Calculated properties

At the r²SCAN level, Sr₂Ni₅Si₄ (C2/m) shows a R at λ = 450 nm of 41 %, a R at λ = 550 nm of 49 %, a R at λ = 633 nm of 52 % and a R at λ = 650 nm of 53 %.